Simulation summary

We ran GFN1-xTB (tight binding) on NiAs-type niobium monosulfide (space group P63/mmc) (remark: doubtful: it relaxed to a cell whose proportions differ from the given one's by over 8%) and found that its DOS within ~0.2 eV of EF is 2.241 states/eV per atom and its average Fermi velocity is 1.697 10⁵ m/s.
When Co1 Fe3 Mn3 (space group Cm) is calculated with r2SCAN meta-GGA (remark: doubtful), the DOS within ~0.2 eV of EF is 1.464 states/eV per atom.
When Ca1 Cd1 O2 (space group P4/mmm) (lattice parameters set to CaCuO2 values) is calculated with DFT-LDA, the DOS within ~0.2 eV of EF is 0.132 states/eV per atom.
We ran r2SCAN meta-GGA on Fe2SbTe (space group P-6m2) (-0.8% uniaxial strain along [0001]) and found that its DOS within ~0.2 eV of EF is 0.862 states/eV per atom, its average Fermi velocity is 2.850 10⁵ m/s, its degree of spin polarisation around EF is -34.80 % and its maximum local spin moment is 1.900 Bohr magnetons.
When CSi5 (space group P3m1) is calculated with DFT-LDA, the DOS within ~0.2 eV of EF is 0.112 states/eV per atom.
We ran r2SCAN meta-GGA on ScGe (scandium monogermanide) (space group Cmcm) and found that its DOS within ~0.2 eV of EF is 0.471 states/eV per atom and its average Fermi velocity is 4.772 10⁵ m/s.
When RbLaMn4As4 (space group C2/m) (+4.5% shear strain between [010] and [001]) is calculated with DFT (PBE) (remark: doubtful), the DOS within ~0.2 eV of EF is 0.229 states/eV per atom.
We ran r2SCAN meta-GGA on Fe1 Pb2 Si2 Ta1 (space group C2/m) and found that its DOS within ~0.2 eV of EF is 0.465 states/eV per atom, its degree of spin polarisation around EF is -16.34 % and its maximum local spin moment is 2.818 Bohr magnetons.
When ordered W0.5Mo0.5Ru3 (space group P-6m2) (-2.25% [1-100] uniaxial strain, lateral dimensions fixed) is calculated with DFT (PBE), the DOS within ~0.2 eV of EF is 1.015 states/eV per atom, the strain energy per atom is 13.00 meV/atom and the uniaxial stress (tension positive) is -12.85 GPa.
When Cd1 Pb1 S2 (space group P4/mmm) is calculated with DFT (PBE), the DOS within ~0.2 eV of EF is 0.137 states/eV per atom.
We ran DFT (PBEsol) on an atomically thin sheet of P1 Se1 Ta4 and found that its DOS within ~0.2 eV of EF is 0.400 states/eV per atom.
When TaN (tantalum nitride) (space group P63/mmc) is calculated with RPBE, the DOS within ~0.2 eV of EF is 0.166 states/eV per atom and the average Fermi velocity is 3.976 10⁵ m/s.
We ran DFT (PBE) on ordered Ta0.2Nb0.8C (space group R-3m) (+2.25% shear deformation between [11-20] and [0001]) and found that its DOS within ~0.2 eV of EF is 0.385 states/eV per atom, its strain energy per atom is 4.341 meV/atom and its shear stress σs is 5.450 GPa.
We ran DFT (PBEsol) on an atomically thin sheet of Hf3 Se8 Ta1 and found that its DOS within ~0.2 eV of EF is 0.335 states/eV per atom.
We ran DFT (PBE) on W4NS (space group I-4m2) and found that its DOS within ~0.2 eV of EF is 0.842 states/eV per atom.
We ran DFT (PBE) on C1 N3 Nb4 (space group P-3m1) (ε_[0001] = +1.5%, uniaxial) and found that its DOS within ~0.2 eV of EF is 0.350 states/eV per atom.
We ran DFT (PBE) on AuCu (space group P-6m2) and found that its DOS within ~0.2 eV of EF is 0.309 states/eV per atom and its average Fermi velocity is 11.03 10⁵ m/s.
When C2 Hf1 Ta1 (space group P-4m2) (biaxially strained by +2% in the (100) plane) is calculated with DFT (PBE), the DOS within ~0.2 eV of EF is 0.336 states/eV per atom and the average Fermi velocity is 5.865 10⁵ m/s.
We ran WC on L12 TaIr3 (space group Pm-3m) (+2.25% equibiaxial strain in (001), other strain components zero) and found that its DOS within ~0.2 eV of EF is 0.398 states/eV per atom and its average Fermi velocity is 5.733 10⁵ m/s.
We ran DFT (PBE) on La1 Na1 O4 V1 (space group I4mm) (+1.8% shear deformation between [001] and [100]) and found that its DOS within ~0.2 eV of EF is 0.505 states/eV per atom, its degree of spin polarisation around EF is 86.89 %, its maximum local spin moment is 0.703 Bohr magnetons, its strain energy per atom is 0.721 meV/atom and its shear stress σs is 1.026 GPa.
When L12 titanium trialuminide (space group Pm-3m) is calculated with DFT (PBEsol), the DOS within ~0.2 eV of EF is 0.592 states/eV per atom, the average Fermi velocity is 5.194 10⁵ m/s, the modulus of rigidity (Hill average) is 74.92 GPa, the Young's modulus (Voigt–Reuss–Hill average) is 183.8 GPa, the elastic modulus C11 is 197.1 GPa and the elastic modulus C12 is 69.64 GPa. Experiment gives TiAl3 (tI8, I4/mmm) a shear modulus of 93 GPa (polycrystal, average of single-crystal constants). Experiment gives TiAl3 (I4/mmm) a Young's modulus of 215 GPa.
When CsCl-type MgRh is calculated with revTPSS, the DOS within ~0.2 eV of EF is 0.551 states/eV per atom and the average Fermi velocity is 6.641 10⁵ m/s.
We ran DFT (PBE) on Co1 Cu1 Ti2 (space group P4/mmm) (biaxially strained by +2% in the (100) plane) and found that its DOS within ~0.2 eV of EF is 1.235 states/eV per atom, its degree of spin polarisation around EF is 9.11 %, its maximum local spin moment is 0.696 Bohr magnetons, its strain energy per atom is 4.539 meV/atom and its average in-plane normal stress (+ tensile, − compressive) is 2.546 GPa.
We ran DFT (PBE) on hcp tantalum and found that its DOS within ~0.2 eV of EF is 1.235 states/eV per atom and its average Fermi velocity is 5.149 10⁵ m/s.